When tetragonal Ba5Zn4Ga intermetallic (P4/mmm) is calculated with HISS, the average DOS within approximately ±0.2 eV of the Fermi level is 0.581 states/eV per atom. When tetragonal MoCuAl2 intermetallic (P4/mmm) is calculated with HSE, the elastic constant C13 is 106.0 GPa, the elastic constant C33 is 267.0 GPa, the elastic constant C44 is 107.2 GPa, the maximum atom-resolved spin moment is 0.615 μB and the Poisson's ratio (Voigt–Reuss–Hill average) is 0.241. When the (1 0 0) face of tetragonal Cs2NiCl5 (cesium nickel chloride) (I4mm) (10.8 Å film) is calculated with HISS, the calculated Eg is 2.05 eV. When the (110) surface of VRu3Si2 (P4/mmm) (8.2 Å film) is calculated with r²SCAN (remark: doubtful), the work function is 4.71 eV. We ran GGA-PBEsol on P_N (site 2 of 6) in monoclinic Hf6ZrCN6 (Cm) (1 in 18) and found that its energy of substitution is 3.18 eV. We ran HISS on the (1 0 0) face of orthorhombic Rh3GeBi2 (Cmc21) (17.4 Å film) and found that its calculated Eg is 0.00 eV. We ran SevenNet-l3i5 (machine-learned potential) on As_Mn in B2 NiMn (Pm-3m) (1 in 16) and found that its energy of substitution is 0.00 eV. We ran TASK on a 2D sheet of monoclinic Sn2Pt2SSe7 (Cm) (2 layers) and found that its calculated minimum direct band gap is 1.573 eV. When the (010) surface of GaAl4P4As (Cm) (3.9 Å film) is calculated with r²SCAN, the surface energy σ is 0.77 J/m^2. When Sb_Te in rhombohedral Li2PdTeO6 (R3) (1 in 4) is calculated with HSE, the calculated maximum bandgap in the neighbourhood of the Fermi energy is 2.983 eV, the calculated energy separation between the highest filled and lowest empty states is 0.232 eV, the net spin magnetic moment per cell is 1 μB and the maximum atom-resolved spin moment is 0.161 μB. We ran r²SCAN on Ga8P3As2Sb3 (P3m1) and found that its a-axis lattice constant is 4.063 Å and its c-axis lattice parameter is 26.85 Å. We ran MACE-MPA-0 (machine-learned potential) on the (1 0 0) face of tetragonal Co3Pd intermetallic (I4/mmm) (3.6 Å film) and found that its surface energy σ is 1.92 J/m^2. When FrVTe2 (C2/c) is calculated with HISS, the calculated Eg is 0.33 eV. When tetragonal Ta3Nb5 intermetallic (P4/mmm) is calculated with GGA-PBEsol, the lowest optical phonon frequency at Γ (imaginary shown as negative) is 27.72 cm⁻¹. We ran HSE on the (10-10) surface of IrCo (P-3m1) (4.6 Å film) and found that its average DOS within approximately ±0.2 eV of the Fermi level is 0.562 states/eV per atom, its spin polarization ratio near the Fermi energy is 3.08 % and its maximum atom-resolved spin moment is 2.243 μB. We ran AM05 on S_N (site 2 of 2) in triclinic Ta2WCN2 (P1) (1 in 12) and found that its average DOS within approximately ±0.4 eV of the Fermi level is 0.213 states/eV per atom. We ran HSE on the (1 0 0) face of tetragonal Co2PtPd intermetallic (P4/nmm) (6.6 Å film) and found that its calculated Eg is 0.00 eV. When monoclinic LaPt4CuAlGa (P2/m) is calculated with PET-OMat-S (machine-learned potential), the transverse wave speed cT in a polycrystalline solid is 1.717 km s⁻¹ and the Debye characteristic temperature from elastic data is 221.0 K. We ran HSE12 on orthorhombic CsKPb2Br6 (cesium potassium lead bromide) (Amm2) and found that its calculated Eg is 3.91 eV. We ran HSE06+D3 on a 2D sheet of orthorhombic ScTeI (Pmmn) (1 layer) and found that its calculated Eg is 1.60 eV. We ran WC on triclinic Si6CSn4Ge (P1) (remark: doubtful: it includes the strain energy of another functional's geometry) and found that its energy relative to the composition-weighted average of Si6CGe5 and Si6CSn5 in their C2 forms is 20.98 meV per atom. When W substituting for Nb in YNb2Al4 (I4/mmm) (1 in 8) is calculated with rev-vdW-DF2 (remark: doubtful: it includes the strain energy of another functional's geometry), the energy of substitution is 0.48 eV. We ran r²SCAN on the (1 1 0) face of cubic CaLaCuGa intermetallic (F-43m) (5.1 Å film) and found that its average DOS within approximately ±0.2 eV of the Fermi level is 0.778 states/eV per atom. We ran TM on neutral Va_Sn in orthorhombic BaSn2O3 (barium tin oxide) (Pnna) (24-atom cell) and found that its calculated energy separation between the highest filled and lowest empty states is 0.000 eV. We ran GGA-PBEsol on a (010) surface slab of Au3In2Sn intermetallic (about 8 Å thick (on the ordered crystal's own axes)) and found that its a-axis lattice constant is 8.374 Å, its b is 8.949 Å, its mean NN distance is 2.765 Å and its vertical height h between the lowest and highest atoms is 6.121 Å. We ran r²SCAN on Ag substituting for Pt (site 1 of 5) in NbPt12Zn3 (P4/mmm) (1 in 24) and found that its a-axis lattice constant is 3.934 Å, its c-axis lattice parameter is 15.55 Å, its average distance from the dopant site to its 12 nearest neighbors is 2.775 Å and its ΔV/V (per-atom volumes) is 0.330 %. We ran HSE03 on the (1 1 0) face of tetragonal Ti2Pd2GaBi intermetallic (I-42d) (4.3 Å film) (remark: doubtful: the gap is so narrow that the bands may be crossed or inverted) and found that its calculated minimum direct band gap is 0.254 eV. When neutral H_i in cubic TiNbCo6 intermetallic (Fm-3m) (32-atom cell) is calculated with HSE, the average DOS within approximately ±0.4 eV of the Fermi level is 0.294 states/eV per atom. We ran GGA-PBEsol on the (10-10) face of hexagonal ZrPdSi (zirconium palladium silicide) (P-62m) (5.7 Å film) and found that its surface energy σ is 2.50 J/m^2. We ran vdW-DF2 on In_Co (site 1 of 2) in monoclinic Co3Se4O10Cl2 (C2/m) (1 in 6) and found that its maximum atom-resolved spin moment is 2.495 μB. When hexagonal ZrTa2AlC2 (zirconium tantalum aluminum carbide) (P63/mmc) is calculated with vdW-DF3-opt2 (remark: doubtful: the average over energy may be far from the value at the Fermi level itself, and can even change the other way), the average DOS within approximately ±0.4 eV of the Fermi level is 0.287 states/eV per atom. When a (100) surface slab of RhCo2Pt intermetallic (about 7 Å thick, with Ni for the outermost Co) is calculated with HSE, the average DOS within approximately ±0.2 eV of the Fermi level is 0.346 states/eV per atom, the spin polarization ratio near the Fermi energy is -14.67 % and the maximum atom-resolved spin moment is 2.344 μB.